First-principles data

When ordered Sn-for-In substitution (1 per 8 In sites) in InP (F-43m, cubic) (charge-neutral In7SnP8 cell with F-43m symmetry, under [111] uniaxial tensile stress, remaining stresses zero) is calculated with r2SCAN meta-GGA, the transverse strain (along [1-10], at 1% tensile strain) is -0.3 %, the transverse strain (along [1-10], at 2.5% tensile strain) is -0.8 %, the transverse strain (along [1-10], at 5% tensile strain) is -1.4 %, the transverse strain (along [1-10], at 7.5% tensile strain) is -1.9 %, the transverse strain (along [1-10], at 10% tensile strain) is -2.3 % and the transverse strain (along [1-10], at 12.5% tensile strain) is -2.6 %.
We ran r2SCAN meta-GGA on cleavage through a sheet of As on Ir sites in the (111) plane of Ir (Fm-3m) (3.91 As per nm² or 1 per 4 primitive cells of the plane, neutral cell, cut between atomic planes 2.22 Å apart) (remark: this method missed its lab check) and found that its change in the relaxed work of separation per As atom (its segregation energy from the crystal to the new surface, negative if it embrittles) is -1.84 eV and its relative change in the relaxed work of separation (from the pure crystal's) is -22.8 %.
We ran LAK on r2SCAN geometries on an O atom (bonded to 4 In; 2.51 Å from the defect) at interstitial H (charge -1; as H on metal; nearest metals In at 1.8 Å, In at 1.9 Å, In at 3.0 Å, In at 3.1 Å and In at 3.1 Å) in amorphous InGaO_x (In/Ga = 3/1) (remark: such values missed their lab check; a learned potential made the glass; usually not the lowest form at this charge) and found that its quadrupole coupling C_Q of ¹⁷O is 1.88 MHz.
We ran ωB97M-V/SMD//B3LYP-D4 on the first transition state in the aqueous cleavage of the Sn-O bond of Sn(OH)3-OSn(OH)2CH3 (a cluster model of a tin-oxo resist) by HF with H3O⁺ (3 further explicit waters, etchant at 1 mol/L, its parts already together, a path on which the metal first binds the new group; at this point: Sn-F forms and H transfer) and found that its Sn-O Wiberg bond order (bond to the leaving group) is 0.36, its intrinsic atomic orbital charge on the central Sn is 1.98 e, its intrinsic atomic orbital charge on the leaving O is -0.83 e and its Sn-F Wiberg bond order (forming bond) is 0.04.